DFT results

Within r²SCAN ΔSCF on r²SCAN+rVV10 geometries, an O atom (in C9H9O3Ru; bonded to C, and to Ru of the surface; one of 2 alike) of the adsorbed product of the step Ru(dmbd)(CO)3 → C9H9O3Ru* + H* (Ru(dmbd)(CO)3 dissociates at a C-H bond of one of the diene's methyls; dmbd = 2,3-dimethylbutadiene) on (2×2)-O/Ru(0001) (0.25 ML, hcp hollow) (adsorption density 0.99 nm⁻²) (remark: not checked against measurements; the product may have lower forms) is found to have an O 1s binding energy plus the adsorbate-free surface's work function, minus the 1s binding energy of O bonded to C in gas-phase Ru(dmbd)(CO)3 of -2.98 eV, an initial-state part of the O 1s shift (relative to O bonded to C in gaseous Ru(dmbd)(CO)3, after adding the adsorbate-free surface's work function) of -0.02 eV and a final-state (screening) part of the O 1s shift (relative to O bonded to C in gaseous Ru(dmbd)(CO)3, after adding the adsorbate-free surface's work function) of -2.96 eV. Within r²SCAN ΔSCF, an O atom (neighbours Ga at 1.90 Å (which has 4 O), Ga at 1.92 Å (4 O), Zn at 1.98 Å (4 O), In at 2.39 Å (6 O)) in a-InGaZnO4 (cooling rate 3 K/ps) (undefected host, quenched structure no. 8) (remark: not checked against measurements; a learned potential made the glass) is found to have an O 1s XPS binding energy shift vs. the mean over O atoms in the defect-free film of 0.88 eV.